DFT results

transition-state theory on PBE0-D3(BJ) run on gas-phase reaction Zr(NHtBu)4 → Zr(NH2)(NHtBu)3 + Me2C=CH2 (remark: not checked against measurements) finished: log10 of the high-pressure-limit unimolecular rate constant k∞ in s⁻¹ at 200 °C = -16.4, log10 of the high-pressure-limit unimolecular rate constant k∞ in s⁻¹ at 300 °C = -11.2, log10 of the high-pressure-limit unimolecular rate constant k∞ in s⁻¹ at 400 °C = -7.5
transition-state theory on r²SCAN-D4//PBE0-D3(BJ) run on the gas-phase reaction SbH2(NiPr2) → SbH3 + iPrN=CMe2 (remark: not checked against measurements) finished: log10 of the high-pressure-limit unimolecular rate constant k∞ in s⁻¹ at 200 °C = -13.2, log10 of the high-pressure-limit unimolecular rate constant k∞ in s⁻¹ at 300 °C = -8.6, log10 of the high-pressure-limit unimolecular rate constant k∞ in s⁻¹ at 400 °C = -5.3
transition-state theory on PBE0-D3(BJ) run on gas-phase reaction SnH3(OMe) → SnH4 + HCHO (remark: not checked against measurements) finished: log10 of the high-pressure-limit unimolecular rate constant k∞ in s⁻¹ at 200 °C = -11.5, log10 of the high-pressure-limit unimolecular rate constant k∞ in s⁻¹ at 300 °C = -7.2, log10 of the high-pressure-limit unimolecular rate constant k∞ in s⁻¹ at 400 °C = -4.2
transition-state theory on ωB97M-V//PBE0-D3(BJ) run on gas-phase reaction BiH2(OtBu) → BiH2(OH) + Me2C=CH2 (remark: not checked against measurements) finished: log10 of the high-pressure-limit unimolecular rate constant k∞ in s⁻¹ at 200 °C = -12.9, log10 of the high-pressure-limit unimolecular rate constant k∞ in s⁻¹ at 300 °C = -8.3, log10 of the high-pressure-limit unimolecular rate constant k∞ in s⁻¹ at 400 °C = -5.0
transition-state theory on ωB97M-V//PBE0-D3(BJ) run on gas-phase reaction Sc(OMe)3 → ScH(OMe)2 + HCHO (remark: not checked against measurements; the saddle lies below the separated products) finished: log10 of the high-pressure-limit unimolecular rate constant k∞ in s⁻¹ at 200 °C = -11.1, log10 of the high-pressure-limit unimolecular rate constant k∞ in s⁻¹ at 300 °C = -6.0, log10 of the high-pressure-limit unimolecular rate constant k∞ in s⁻¹ at 400 °C = -2.4
transition-state theory on PBE0-D3(BJ) run on gas-phase reaction NbO(NMe2)3 → Nb(O)H(NMe2)2 + MeN=CH2 (remark: not checked against measurements; the saddle lies below the separated products) finished: log10 of the high-pressure-limit unimolecular rate constant k∞ in s⁻¹ at 200 °C = -8.3, log10 of the high-pressure-limit unimolecular rate constant k∞ in s⁻¹ at 300 °C = -4.5, log10 of the high-pressure-limit unimolecular rate constant k∞ in s⁻¹ at 400 °C = -1.9
transition-state theory on r²SCAN-D4//PBE0-D3(BJ) run on gas-phase reaction As(nPr)3 → AsH(nPr)2 + propene (remark: not checked against measurements) finished: log10 of the high-pressure-limit unimolecular rate constant k∞ in s⁻¹ at 200 °C = -13.1, log10 of the high-pressure-limit unimolecular rate constant k∞ in s⁻¹ at 300 °C = -8.3, log10 of the high-pressure-limit unimolecular rate constant k∞ in s⁻¹ at 400 °C = -4.9
transition-state theory on PBE0-D3(BJ) run on gas-phase reaction Ta(NEt2)5 → TaH(NEt2)4 + EtN=CHMe (remark: not checked against measurements) finished: log10 of the high-pressure-limit unimolecular rate constant k∞ in s⁻¹ at 200 °C = -4.2, log10 of the high-pressure-limit unimolecular rate constant k∞ in s⁻¹ at 300 °C = -1.2, log10 of the high-pressure-limit unimolecular rate constant k∞ in s⁻¹ at 400 °C = 1.0
transition-state theory on CCSD(T)//PBE0-D3(BJ) run on gas-phase reaction SiMe3(NHiPr) → SiHMe3 + HN=CMe2 (remark: not checked against measurements) finished: log10 of the high-pressure-limit unimolecular rate constant k∞ in s⁻¹ at 200 °C = -22.9, log10 of the high-pressure-limit unimolecular rate constant k∞ in s⁻¹ at 300 °C = -16.7, log10 of the high-pressure-limit unimolecular rate constant k∞ in s⁻¹ at 400 °C = -12.3
transition-state theory on PBE0-D3(BJ) run on the gas-phase reaction AlMe2(NiPr2) → AlMe2(NHiPr) + propene (remark: not checked against measurements) finished: log10 of the high-pressure-limit unimolecular rate constant k∞ in s⁻¹ at 200 °C = -16.6, log10 of the high-pressure-limit unimolecular rate constant k∞ in s⁻¹ at 300 °C = -11.4, log10 of the high-pressure-limit unimolecular rate constant k∞ in s⁻¹ at 400 °C = -7.7
transition-state theory on CCSD(T)//PBE0-D3(BJ) run on the gas-phase reaction Si(nBu)(NMe2)3 → SiH(NMe2)3 + C4H8, C4H8: 1-butene (remark: not checked against measurements) finished: log10 of the high-pressure-limit unimolecular rate constant k∞ in s⁻¹ at 200 °C = -25.5, log10 of the high-pressure-limit unimolecular rate constant k∞ in s⁻¹ at 300 °C = -18.8, log10 of the high-pressure-limit unimolecular rate constant k∞ in s⁻¹ at 400 °C = -14.1
transition-state theory on ωB97M-V//PBE0-D3(BJ) run on gas-phase reaction SiH2(NHtBu)2 → SiH2(NH2)(NHtBu) + Me2C=CH2 (remark: not checked against measurements) finished: log10 of the high-pressure-limit unimolecular rate constant k∞ in s⁻¹ at 200 °C = -20.3, log10 of the high-pressure-limit unimolecular rate constant k∞ in s⁻¹ at 300 °C = -14.5, log10 of the high-pressure-limit unimolecular rate constant k∞ in s⁻¹ at 400 °C = -10.3
transition-state theory on ωB97M(2)//PBE0-D3(BJ) run on gas-phase reaction BH2(NiPr2) → BH3 + iPrN=CMe2 (remark: not checked against measurements; the saddle lies below the separated products) finished: log10 of the high-pressure-limit unimolecular rate constant k∞ in s⁻¹ at 200 °C = -7.7, log10 of the high-pressure-limit unimolecular rate constant k∞ in s⁻¹ at 300 °C = -3.9, log10 of the high-pressure-limit unimolecular rate constant k∞ in s⁻¹ at 400 °C = -1.3
transition-state theory on ωB97M(2)//ωB97M-V run on gas-phase reaction AlH2I → AlH + HI (remark: not checked against measurements) finished: log10 of the high-pressure-limit unimolecular rate constant k∞ in s⁻¹ at 200 °C = -15.6, log10 of the high-pressure-limit unimolecular rate constant k∞ in s⁻¹ at 300 °C = -10.4, log10 of the high-pressure-limit unimolecular rate constant k∞ in s⁻¹ at 400 °C = -6.8
transition-state theory on PBE0-D3(BJ) run on gas-phase reaction AsH2(NEt2) → AsH3 + EtN=CHMe (remark: not checked against measurements) finished: log10 of the high-pressure-limit unimolecular rate constant k∞ in s⁻¹ at 200 °C = -21.8, log10 of the high-pressure-limit unimolecular rate constant k∞ in s⁻¹ at 300 °C = -15.7, log10 of the high-pressure-limit unimolecular rate constant k∞ in s⁻¹ at 400 °C = -11.4
transition-state theory on CCSD(T)//PBE0-D3(BJ) run on the gas-phase reaction AlMe2Et → AlHMe2 + C2H4 (remark: not checked against measurements) finished: log10 of the high-pressure-limit unimolecular rate constant k∞ in s⁻¹ at 200 °C = -3.3, log10 of the high-pressure-limit unimolecular rate constant k∞ in s⁻¹ at 300 °C = -0.6, log10 of the high-pressure-limit unimolecular rate constant k∞ in s⁻¹ at 400 °C = 1.3
transition-state theory on CCSD(T)//PBE0-D3(BJ) run on gas-phase reaction ZrCl3(OEt) → ZrCl3(OH) + C2H4 (remark: not checked against measurements) finished: log10 of the high-pressure-limit unimolecular rate constant k∞ in s⁻¹ at 200 °C = -14.9, log10 of the high-pressure-limit unimolecular rate constant k∞ in s⁻¹ at 300 °C = -9.9, log10 of the high-pressure-limit unimolecular rate constant k∞ in s⁻¹ at 400 °C = -6.3
transition-state theory on ωB97M-V//PBE0-D3(BJ) run on gas-phase reaction Ge(iBu)Cl3 → GeHCl3 + Me2C=CH2 (remark: not checked against measurements) finished: log10 of the high-pressure-limit unimolecular rate constant k∞ in s⁻¹ at 200 °C = -20.8, log10 of the high-pressure-limit unimolecular rate constant k∞ in s⁻¹ at 300 °C = -14.9, log10 of the high-pressure-limit unimolecular rate constant k∞ in s⁻¹ at 400 °C = -10.7
transition-state theory on CCSD(T)//PBE0-D3(BJ) run on gas-phase reaction GaH2(NHtBu) → GaH + tBuNH2 (remark: not checked against measurements) finished: log10 of the high-pressure-limit unimolecular rate constant k∞ in s⁻¹ at 200 °C = -13.1, log10 of the high-pressure-limit unimolecular rate constant k∞ in s⁻¹ at 300 °C = -8.5, log10 of the high-pressure-limit unimolecular rate constant k∞ in s⁻¹ at 400 °C = -5.2
transition-state theory on ωB97M-V//PBE0-D3(BJ) run on gas-phase reaction Ca(NEt2)2 → CaH(NEt2) + EtN=CHMe (remark: not checked against measurements; the saddle lies below the separated products) finished: log10 of the high-pressure-limit unimolecular rate constant k∞ in s⁻¹ at 200 °C = 3.3, log10 of the high-pressure-limit unimolecular rate constant k∞ in s⁻¹ at 300 °C = 5.5, log10 of the high-pressure-limit unimolecular rate constant k∞ in s⁻¹ at 400 °C = 6.7
transition-state theory on PBE0-D3(BJ) run on gas-phase reaction Hf(OMe)4 → HfH(OMe)3 + HCHO (remark: not checked against measurements; the saddle lies below the separated products) finished: log10 of the high-pressure-limit unimolecular rate constant k∞ in s⁻¹ at 200 °C = -12.4, log10 of the high-pressure-limit unimolecular rate constant k∞ in s⁻¹ at 300 °C = -7.7, log10 of the high-pressure-limit unimolecular rate constant k∞ in s⁻¹ at 400 °C = -4.3
transition-state theory on CCSD(T)//PBE0-D3(BJ) run on gas-phase reaction Zn(nPr)2 → ZnH(nPr) + propene (remark: not checked against measurements) finished: log10 of the high-pressure-limit unimolecular rate constant k∞ in s⁻¹ at 200 °C = -6.7, log10 of the high-pressure-limit unimolecular rate constant k∞ in s⁻¹ at 300 °C = -3.2, log10 of the high-pressure-limit unimolecular rate constant k∞ in s⁻¹ at 400 °C = -0.7
transition-state theory on ωB97M(2)//PBE0-D3(BJ) run on gas-phase reaction AlH2(iPr) → AlH + C3H8 (remark: not checked against measurements) finished: log10 of the high-pressure-limit unimolecular rate constant k∞ in s⁻¹ at 200 °C = -14.5, log10 of the high-pressure-limit unimolecular rate constant k∞ in s⁻¹ at 300 °C = -9.7, log10 of the high-pressure-limit unimolecular rate constant k∞ in s⁻¹ at 400 °C = -6.4
transition-state theory on r²SCAN-D4//PBE0-D3(BJ) run on the gas-phase reaction Si(NMe2)4 → SiH(NMe2)3 + MeN=CH2 (remark: not checked against measurements) finished: log10 of the high-pressure-limit unimolecular rate constant k∞ in s⁻¹ at 200 °C = -22.0, log10 of the high-pressure-limit unimolecular rate constant k∞ in s⁻¹ at 300 °C = -15.8, log10 of the high-pressure-limit unimolecular rate constant k∞ in s⁻¹ at 400 °C = -11.5